Calculated properties

formula, case, theory, remark, enthalpy relative to the separated reactants at 298 K [kJ mol⁻¹]
an intermediate of the gas-phase oxidative addition Mo(CH2CHCHCH2)2 + H2 → MoH2(CH2CHCHCH2)2, "triplet, with both the old and the new bonds", ωB97M-V//ωB97X-D3(BJ), not checked against measurements, -12.2
"reactant-side complex (gas-phase protolysis, TaH3F2 + H2 → TaH4F + HF)", spin-zero state, PW6B95-D3(BJ)//ωB97X-D3(BJ), not checked against measurements, -3.8
the product complex of the gas-phase silylation Ta(N(CH3)2)5 + SiH2Cl2 → Ta(N(CH3)2)4(SiHCl2) + HN(CH3)2, singlet, PW6B95-D3(BJ)//ωB97X-D3(BJ), not checked against measurements, -25.2
product complex of the gas-phase abstraction Ni(tmeda)Cl2 + F → Ni(CH3N(CH3)CH2CHN(CH3)CH3)Cl2 + HF, doublet; tmeda: tetramethylethylenediamine, ωB97M-V//ωB97X-D3(BJ), not checked against measurements; spin-contaminated, -233.2
"reactant-side complex (gas-phase protolysis, Sc(CH3O)2Cl + CH3OH → Sc(CH3O)3 + HCl)", spin-zero state, PBE0-D3(BJ)//ωB97X-D3(BJ), not checked against measurements, -104.2
pre-reactive complex for gas-phase ligand exchange between TaH(CH3O)4 and AlH3 to form TaH2(CH3O)3 and AlH2(CH3O), spin-zero state, PW6B95-D3(BJ)//ωB97X-D3(BJ), not checked against measurements, -142.4
the reactant complex of the gas-phase abstraction Ta((CH3)3CN)(N(CH3)2)3 + CH3 → Ta((CH3)3CN)(CH3NCH2)(N(CH3)2)2 + CH4, doublet, r2SCAN-D4//ωB97X-D3(BJ), not checked against measurements, -4.1
pre-reactive complex for gas-phase ligand exchange between NbH3Cl2 and BH3 to form NbH4Cl and BH2Cl, spin-zero state, PBE0-D3(BJ)//ωB97X-D3(BJ), not checked against measurements, -190.0
product complex of the gas-phase ligand exchange Sn(N(CH3)2)4 + BH3 → SnH(N(CH3)2)3 + BH2N(CH3)2, spin-zero state, PW6B95-D3(BJ)//ωB97X-D3(BJ), not checked against measurements, -241.8
"gas-phase ligand-exchange intermediate (reactants MoOF4 + BCl3, products MoOClF3 + BCl2F)", "2S+1 = 1, both reactant-side and product-side bonds present", ωB97M-V//ωB97X-D3(BJ), not checked against measurements, -1.0
post-reactive complex in the gas-phase reaction of InCl2I with HI to give InClI2 and HCl, spin-zero state, r2SCAN-D4//ωB97X-D3(BJ), not checked against measurements, -56.7
reactant complex of the gas-phase oxidative addition Rh(hfac)(CO)2 + N2H4 → Rh(hfac)(NH2)2(CO)2, singlet; hfac: hexafluoroacetylacetonate, ωB97M-V//ωB97X-D3(BJ), not checked against measurements, -33.9
Sn(C2H5)Cl···Al(C2H5)2Cl product complex formed by gas-phase ligand exchange between SnCl2 and Al(C2H5)3, spin-zero state, PBE0-D3(BJ)//ωB97X-D3(BJ), not checked against measurements, -151.3
reactant complex of the gas-phase abstraction Rh(MeCp)(chd) + CH3 → Rh(cyclo[C(CH2)CHCHCHCH])(chd) + CH4, "doublet; chd: 1,3-cyclohexadiene", ωB97M-V//ωB97X-D3(BJ), not checked against measurements, -2.3
MoO2(CH3)Br···In(CH3)2Br product complex formed by gas-phase ligand exchange between MoO2Br2 and In(CH3)3, spin-zero state, ωB97M-V//ωB97X-D3(BJ), not checked against measurements, -117.9
reactant complex of the gas-phase ligand exchange Rh(hfac)(CO)2 + AlH(CH3)2 → RhH(CO)2 + Al(hfac)(CH3)2, singlet; hfac: hexafluoroacetylacetonate, PW6B95-D3(BJ)//ωB97X-D3(BJ), not checked against measurements, -84.6
reactant complex (RC) for the ligand-exchange reaction RuF5 + SiH3N(CH3)2 → Ru(N(CH3)2)F4 + SiH3F in the gas phase, S = 3/2, ωB97M-V//ωB97X-D3(BJ), not checked against measurements, -225.2
intermediate of the gas-phase ligand exchange Nb((CH3)3CN)(N(CH3)2)3 + BCl3 → Nb((CH3)3CN)(N(CH3)2)2Cl + BCl2N(CH3)2, "2S+1 = 1, both reactant-side and product-side bonds present", r2SCAN-D4//ωB97X-D3(BJ), not checked against measurements, -169.1
pre-reactive complex for gas-phase ligand exchange between HfH3F and AlH3 to form HfH4 and AlH2F, spin-zero state, PBE0-D3(BJ)//ωB97X-D3(BJ), not checked against measurements, -181.1
"reactant-side complex (gas-phase protolysis, WBr5 + PH3 → W(PH2)Br4 + HBr)", 2S+1 = 2, PBE0-D3(BJ)//ωB97X-D3(BJ), not checked against measurements; strong spin-orbit coupling is left out, -83.8
initial complex formed between MoBr4 and CH3OH in the gas phase before the oxidative-addition step that yields MoH(CH3O)Br4, multiplicity = 3, PBE0-D3(BJ)//ωB97X-D3(BJ), not checked against measurements, -64.7
the reactant complex of the gas-phase ligand exchange WH3(O)Cl + BH3 → WH4(O) + BH2Cl, singlet, ωB97M-V//ωB97X-D3(BJ) (ωB97X-V for some structures), not checked against measurements, -124.0
pre-reactive complex for gas-phase ligand exchange between WOF4 and SiCl(CH3)3 to form WOClF3 and SiF(CH3)3, spin-zero state, ωB97M-V//ωB97X-D3(BJ), not checked against measurements, -45.0
reactant complex of the gas-phase ligand exchange Sc(Me-amd)Cp2 + AlH3 → ScH(Me-amd)Cp + AlH2Cp, "singlet; Me-amd: N,N'-dimethylacetamidinate", PBE0-D3(BJ)//ωB97X-D3(BJ), not checked against measurements, -158.3
the reactant complex of the gas-phase abstraction Ru(CH2CHCHCH2)(PhEt) + Br → Ru(cyclo[C(CH2CH2)CHCHCHCHCH])(CH2CHCHCH2) + HBr, doublet; PhEt: ethylbenzene, PBE0-D3(BJ)//ωB97X-D3(BJ), not checked against measurements, -125.8
the product complex of the gas-phase protolysis Ru(MeCp)2 + HI → Ru(MeCp)I + MeCpH, singlet; MeCpH: 1-methylcyclopentadiene, PW6B95-D3(BJ)//ωB97X-D3(BJ), not checked against measurements, 9.4
"gas-phase ligand-exchange intermediate (reactants Ga(C2H5)2F + Zn(C2H5)2, products Ga(C2H5)3 + Zn(C2H5)F)", "2S+1 = 1, both reactant-side and product-side bonds present", PW6B95-D3(BJ)//ωB97X-D3(BJ), not checked against measurements, -67.6
reactant-complex minimum on the gas-phase potential energy surface for the protolysis RhCl(PF3)2 + HN(CH3)2 → Rh(N(CH3)2)(PF3)2 + HCl, spin-zero state, r2SCAN-D4//ωB97X-D3(BJ), not checked against measurements, -166.8
product complex of the gas-phase protolysis RhCp(CO)2 + CH3SH → Rh(CH3S)(CO)2 + CpH, spin-zero state, r2SCAN-D4//ωB97X-D3(BJ), not checked against measurements, 6.2
the product complex of the gas-phase ligand exchange PtH2(MeCp)(CH3) + AlH3 → PtH3(MeCp) + AlH2(CH3), singlet, ωB97M-V//ωB97X-D3(BJ), not checked against measurements, -123.5
reactant complex of the gas-phase protolysis Pt(MeCp)(CH3)2F + HF → Pt(MeCp)(CH3)F2 + CH4, spin-zero state, PW6B95-D3(BJ)//ωB97X-D3(BJ), not checked against measurements, -65.2
the reactant complex of the gas-phase reaction MoH2Cp2 + SiF(OSiH3)3 → MoH2CpF + Si(OSiH3)3(cyclo[CHCHCHCHCH]), singlet; second reactant: a molecular model of a fluoride; surface modeled: silica, PBE0-D3(BJ)//ωB97X-D3(BJ), not checked against measurements, -33.7